| Crystal | Symmetry | System | Theory | Remark | Result |
|---|---|---|---|---|---|
| MgCdHgTe3 | Cm | - | hybrid DFT (HSE06) | - | calculated widest gap near the Fermi level 1.459 eV; calculated gap between filled and empty levels 1.459 eV |
| AlB2-type zirconium boride | - | substitutional cobalt impurity at the zirconium site (CoZr), 1 in 8 | mBEEF | doubtful: it includes the strain energy of another functional's geometry | substitution energy 4.29 eV |
| SrCrF5 | C2/c, monoclinic | substitutional oxygen impurity at the fluorine site (OF) (site 3 of 3), 1 in 20 | r2SCAN+rVV10 | - | calculated widest gap near the Fermi level 0.766 eV; calculated gap between filled and empty levels 0.766 eV |
| TiIrGe | P-6m2, hexagonal | - | HSEsol | - | density of states within about 0.2 eV of the Fermi level 0.515 states/eV per atom; mean Fermi velocity 5.451 10⁵ m/s |
| BaMg2Au(001) | Cmcm, orthorhombic | 8.4 Å film | hybrid DFT (HSE06) | - | calculated band gap 0.00 eV |
| MgCrO4 (magnesium chromate(VI)) | C2/m, monoclinic | - | hybrid DFT (HSE06) | - | calculated widest gap near the Fermi level 3.935 eV; calculated gap between filled and empty levels 3.935 eV |
| In2Hf2O7 | C2/m, monoclinic | - | MACE-MPA-0 (machine-learned potential) | doubtful: the cell is unstable against strain in DFT | shear modulus (Hill average) 27.79 GPa; Young's modulus (Hill average) 76.39 GPa; Poisson's ratio (Hill average) 0.375; longitudinal speed of sound in a polycrystal 4.528 km/s; transverse speed of sound in a polycrystal 2.028 km/s; elastic Debye temperature 272.5 K |
| Fe3Ga | - | (10-10) slab, about 13 Å thick, with Co for the outermost Fe | hybrid DFT (HSE06) | - | density of states within about 0.2 eV of the Fermi level 0.351 states/eV per atom; spin polarisation near the Fermi level -29.52 %; largest spin moment on one atom 2.977 μB |
| Cd2HgZn2S5(010) | Cm, monoclinic | 4.0 Å film | HSEsol | - | ionization energy 6.55 eV |
| RuPt4Pd3(100) | I4/mmm, tetragonal | 9.7 Å film | hybrid DFT (HSE06) | doubtful: it includes the strain energy of another functional's geometry | surface energy 2.03 J/m2 |
| Cs6Ag3AuI2 | C2, monoclinic | - | SevenNet-l3i5 (machine-learned potential) | - | highest zone-centre vibration of the computed cell 64.16 cm⁻¹; energy of mixing from Cs3Au2I and Cs3Ag2I in the C2/c structure -0.084 meV/atom |
| MoIr3(10-10) | P6_3/mmc, hexagonal | 9.5 Å film | DFT (r2SCAN) | - | calculated band gap 0.00 eV |
| Pd4Zn2GaSn | P4/mmm | neutral Pd vacancy, 32-atom cell | DFT (r2SCAN) | - | mean outward shift of the defect site's first shell of neighbours -0.036 Å; largest shift of a host atom 0.139 Å |
| HgSnS(11-20) | P3m1, trigonal | 9.9 Å film | DFT (r2SCAN) | doubtful | distance between the film's outermost nuclei 8.183 Å |
| LuScC3N6 | R3 | - | DFT (PBEsol) | - | mean electronic relative permittivity 4.349; long-wavelength refractive index (mean over directions) 2.085; birefringence (extraordinary less ordinary index) 0.738 |
| YCoGa | P-62m | - | HSE12s | - | density of states within about 0.2 eV of the Fermi level 0.584 states/eV per atom |